crystal & space group & system & theory & remark & intrinsic resistivity at 300 K [uOhm cm] & experimental value \\
\hline
CdAg & I41/amd, no. 141 & - & PBEsol & - & 4.0 & CdAg (Pm-3m): resistivity 6.6 μΩ cm (298 K) \\
Ta4V3 & P6/mmm, no. 191 & - & PBEsol & - & 62.8 & - \\
BaYTe2 & R-3m & - & PBEsol & - & 27.2 & - \\
La3Al & I4/mmm, no. 139 & - & PBEsol & doubtful & 93.0 & - \\
α-tantalum metal & - & +2% [001] uniaxial strain & PBEsol & - & 13.0 & unstrained Ta (bcc, Im-3m): resistivity 12.4 μΩ cm (293 K) \\
CaLaAg2As2 & P-3m1, no. 164 & - & PBEsol & - & 56.4 & - \\
SrNbIr2Al & I-4m2 & - & PBEsol & - & 57.0 & - \\
BaCuSn & Imm2, no. 44 & - & PBEsol & - & 60.1 & - \\
Mo4Ag & I4/m & - & r2SCAN & - & 50.3 & - \\
MgZnIn & P-62m, no. 189 & constrained to the MgZnAl lattice & PBEsol & - & 8.7 & - \\
BaRhSnGe2 & I4mm & on the lattice of BaNiSnGe2 & PBEsol & - & 19.7 & - \\
HfNb3CN3 & Pm-3m, no. 221 & - & PBEsol & - & 33.9 & - \\
NbTaB2 & Pmc21, no. 26 & - & r2SCAN & - & 12.1 & - \\
NbAl5 & P6322, no. 182 & - & PBEsol & - & 71.8 & - \\
BaCdAl2Si & Imm2, no. 44 & - & PBEsol & - & 35.8 & - \\
Au5AgZn & P4/mmm, no. 123 & - & PBEsol & - & 6.3 & - \\
TiNb2CN2 & P-3m1 & - & r2SCAN & - & 41.4 & - \\
ZrAlN2 & I41/amd, no. 141 & constrained to the NbAlN2 lattice & r2SCAN & - & 14.3 & - \\
Ta4W2Ti3 & P-3m1, no. 164 & - & r2SCAN & - & 48.2 & - \\
BaSrGaGe & Amm2, no. 38 & - & PBEsol & doubtful & 124.8 & - \\
SrGa3Si & I4mm, no. 107 & - & PBEsol & - & 17.2 & - \\
TiZr2Zn3 & P4/mmm, no. 123 & - & r2SCAN & doubtful & 31.2 & - \\
LaCuGaAl2 & Imm2, no. 44 & constrained to the LaPdGaAl2 lattice & r2SCAN & - & 20.5 & - \\
In2GaNSb2 & P3m1, no. 156 & (11-20) plane strained biaxially by -1.5% & r2SCAN & doubtful & 128.4 & - \\